Calculated properties

[r2SCAN+rVV10] amorphous zinc magnesium oxide (Zn₀.₇₆Mg₀.₂₄O) (remark: a learned potential made the glass): Cahill-Pohl minimum thermal conductivity at 300 K = 0.99 W/(m K), Cahill-Pohl minimum thermal conductivity at high temperature = 1.1 W/(m K), longitudinal speed of sound = 5.47 km/s, transverse speed of sound = 2.65 km/s
[r2SCAN+rVV10] amorphous Ge–As–Te (18 at.% Ge, 30 at.% As and 52 at.% Te) (remark: a learned potential made the glass; its conductivities tend to be high): Cahill-Pohl minimum thermal conductivity at 300 K = 0.25 W/(m K), Cahill-Pohl minimum thermal conductivity at high temperature = 0.26 W/(m K), longitudinal speed of sound = 2.25 km/s, transverse speed of sound = 1.23 km/s
[r2SCAN+rVV10] amorphous Ge–Sb–Te–Se (28 at.% Ge, 14 at.% Sb, 34 at.% Te and 24 at.% Se) (remark: a learned potential made the glass; its conductivities tend to be high): Cahill-Pohl minimum thermal conductivity at 300 K = 0.27 W/(m K), Cahill-Pohl minimum thermal conductivity at high temperature = 0.27 W/(m K), longitudinal speed of sound = 2.36 km/s, transverse speed of sound = 1.29 km/s
[r2SCAN+rVV10] amorphous SiBaMgOx (Si:Ba:Mg = 59:28:13) (remark: a learned potential made the glass): Cahill-Pohl minimum thermal conductivity at 300 K = 0.79 W/(m K), Cahill-Pohl minimum thermal conductivity at high temperature = 0.86 W/(m K), longitudinal speed of sound = 4.55 km/s, transverse speed of sound = 2.45 km/s
[r2SCAN+rVV10] amorphous Al46K25Si16Sr13 oxide (remark: a learned potential made the glass): Cahill-Pohl minimum thermal conductivity at 300 K = 0.93 W/(m K), Cahill-Pohl minimum thermal conductivity at high temperature = 1.0 W/(m K), longitudinal speed of sound = 5.47 km/s, transverse speed of sound = 3.03 km/s
[r2SCAN+rVV10] amorphous Hf-Zr-Al-Si-O-N (cation ratio Hf:Zr:Al:Si = 68:17:10:5, N/(N+O) = 0.2) (remark: a learned potential made the glass): Cahill-Pohl minimum thermal conductivity at 300 K = 0.96 W/(m K), Cahill-Pohl minimum thermal conductivity at high temperature = 1.1 W/(m K), longitudinal speed of sound = 5.09 km/s, transverse speed of sound = 2.67 km/s
[r2SCAN+rVV10] amorphous Al-Si-Y-O-N (cation ratio Al:Si:Y = 45:30:25, N/(N+O) = 0.12) (remark: a learned potential made the glass): Cahill-Pohl minimum thermal conductivity at 300 K = 1.2 W/(m K), Cahill-Pohl minimum thermal conductivity at high temperature = 1.5 W/(m K), longitudinal speed of sound = 6.83 km/s, transverse speed of sound = 3.67 km/s
[r2SCAN+rVV10] amorphous ZrMgOx (Zr:Mg = 69:31) (remark: a learned potential made the glass): Cahill-Pohl minimum thermal conductivity at 300 K = 1.1 W/(m K), Cahill-Pohl minimum thermal conductivity at high temperature = 1.4 W/(m K), longitudinal speed of sound = 6.33 km/s, transverse speed of sound = 3.29 km/s
[r2SCAN+rVV10] amorphous AlGeSiGaOx (Al:Ge:Si:Ga = 43:42:10:5) (remark: a learned potential made the glass): Cahill-Pohl minimum thermal conductivity at 300 K = 1.0 W/(m K), Cahill-Pohl minimum thermal conductivity at high temperature = 1.2 W/(m K), longitudinal speed of sound = 5.58 km/s, transverse speed of sound = 3.12 km/s
[r2SCAN+rVV10] amorphous AlSrTiOx (Al:Sr:Ti = 61:25:14) (remark: a learned potential made the glass): Cahill-Pohl minimum thermal conductivity at 300 K = 1.1 W/(m K), Cahill-Pohl minimum thermal conductivity at high temperature = 1.3 W/(m K), longitudinal speed of sound = 6.12 km/s, transverse speed of sound = 3.27 km/s
[r2SCAN+rVV10] amorphous Si₀.₂₁₇C₀.₇₈₃:H (8 at.% H, 2.715 g/cm3) (remark: a learned potential made the glass): Cahill-Pohl minimum thermal conductivity at 300 K = 1.8 W/(m K), Cahill-Pohl minimum thermal conductivity at high temperature = 3.2 W/(m K), longitudinal speed of sound = 11.3 km/s, transverse speed of sound = 6.66 km/s
[r2SCAN+rVV10] an amorphous solid of 9.2% Na2O, 10.9% K2O, 12.3% BaO, 8.1% Al2O3, 2.4% SiO2, 57.2% P2O5 by moles (remark: a learned potential made the glass): Cahill-Pohl minimum thermal conductivity at 300 K = 0.82 W/(m K), Cahill-Pohl minimum thermal conductivity at high temperature = 0.90 W/(m K), longitudinal speed of sound = 4.43 km/s, transverse speed of sound = 2.53 km/s
[r2SCAN+rVV10] amorphous Sb–Te (35 at.% Sb and 65 at.% Te) (remark: a learned potential made the glass; its conductivities tend to be high): Cahill-Pohl minimum thermal conductivity at 300 K = 0.23 W/(m K), Cahill-Pohl minimum thermal conductivity at high temperature = 0.24 W/(m K), longitudinal speed of sound = 2.23 km/s, transverse speed of sound = 1.16 km/s
[r2SCAN+rVV10] amorphous In66Al34 oxide (remark: a learned potential made the glass): Cahill-Pohl minimum thermal conductivity at 300 K = 0.99 W/(m K), Cahill-Pohl minimum thermal conductivity at high temperature = 1.1 W/(m K), longitudinal speed of sound = 5.34 km/s, transverse speed of sound = 2.77 km/s
[r2SCAN+rVV10] amorphous LaHfZrOx (La:Hf:Zr = 39:33:28) (remark: a learned potential made the glass): Cahill-Pohl minimum thermal conductivity at 300 K = 0.86 W/(m K), Cahill-Pohl minimum thermal conductivity at high temperature = 0.95 W/(m K), longitudinal speed of sound = 4.90 km/s, transverse speed of sound = 2.51 km/s
[r2SCAN+rVV10] amorphous Ga20Ge18S50Se12 (remark: a learned potential made the glass; its conductivities tend to be high): Cahill-Pohl minimum thermal conductivity at 300 K = 0.42 W/(m K), Cahill-Pohl minimum thermal conductivity at high temperature = 0.44 W/(m K), longitudinal speed of sound = 3.18 km/s, transverse speed of sound = 1.80 km/s